## Ca2Sr2Ba2H7Cl4F in Pccm
r2SCAN results
cell volume per atom: 18.9 Å³/atom

## Al2Mg2LiPTe4 in Cc
r2SCAN results
formation energy from the elements: -0.85 eV atom⁻¹

## ordered Ge0.25Si0.75O2 in Cc
HSE06 results
theoretical smallest direct gap: 6.96 eV
theoretical E_g (with SOC): 6.75 eV

## GaFe3B4 in Pmmm
r2SCAN results
cell volume per atom: 8.6 Å³/atom

## GaMg2AgTe4 in I-42m, Si(Ga) defect
the study of a defect in HSE06 (with r²SCAN+rVV10's lattice and size correction) results
HSE06 silicon donor ionization energy: 0.53 eV
E_A − E_VBM of the defect (HSE06): 1.81 eV
deepest defect energy level above the VBM or below the CBM, whichever is closer (DFT-HSE06): 0.53 eV

## CaYCrNbO6 in Pc
r2SCAN results
maximum atomic magnetic moment μ_max: 2.42 Bohr magnetons
net magnetization: 0.00 T
energy of the lowest non-ferromagnetic order relative to the ferromagnetic state: -32 meV per magnetic atom

## (110)-oriented MoZn3N4 surface in P-43m, slab: large
the study of adsorption in HSE06+D4 (starting from r²SCAN's structures) results
H adsorption energy (HSE06+D4): -0.32 eV

## TiCa4N4 in P-1
HSEsol results
total magnetic moment per atom: 0.00 μB per atom

## Be30La2Si3 in P-6
PBEsol results
formation energy from the elements: -0.08 eV atom⁻¹

## ZrY2NaKSb2Cl2 in P4/nmm
r2SCAN results
formation energy from the elements: -1.52 eV atom⁻¹

## (100)-oriented Be2PtNi surface in Fm-3m, spin polarisation off
r2SCAN results
surface energy per unit area: 2.21 J/m^2

## paramelaconite (Cu4O3)
r²SCAN+U results
formation energy from the elements: -0.71 eV atom⁻¹

## NiZr3Si3 in C2/m
r2SCAN results
cell volume per atom: 16.5 Å³/atom

## cadmium orthotellurate in R-3
HSE06 results
theoretical bandgap energy: 2.47 eV

## C40 TaSi2 in P6422, (20-21) surface
r2SCAN results
surface energy per unit area: 2.32 J/m^2

## α-cesium molybdate
r²SCAN+U results
theoretical density: 4.34 g/cm³
formation energy with respect to competing phases: -161 meV/atom
measured: density = 4.36 g/cm³ (orthorhombic, ceramic, 298 K, theoretical density from X-ray lattice parameters, powder XRD)

## In3MgAs3Te in R3m
r²SCAN+rVV10 results
theoretical bandgap energy: 0.34 eV

## YDy3N4 in P6_3/mmc
r2SCAN results
shear modulus of elasticity: 55 GPa
modulus of elasticity: 147 GPa

## (10-14)-oriented RhNi3Te8 surface in R-3
r2SCAN results
workfunction: 4.78 eV

## Na3H5Se4O16 in P-1
r2SCAN results
total magnetic moment per atom: 0.00 μB per atom

## Na2GeSiS4 in Pmn21, start: r²SCAN
G₀W₀@r²SCAN results
G0W0-corrected r2SCAN minimum direct band gap: 3.74 eV
difference between the direct and fundamental band gaps (G0W0 from r2SCAN): 0.15 eV

## CuPt5RuNi5 in Pmmm
r2SCAN results
maximum atomic magnetic moment μ_max: 1.78 Bohr magnetons
net magnetization: 0.60 T
absolute value of the spin polarization at E_F: 55 %
energy of the lowest non-ferromagnetic order relative to the ferromagnetic state: 7 meV per magnetic atom

## Al2Zn3As4 in P-42m
r²SCAN+rVV10 results
theoretical bandgap energy: 0.00 eV

## BaCoGeO4 in P63
r²SCAN+U results
remark: the magnetic order is undecided
total magnetic moment per atom: 0.00 μB per atom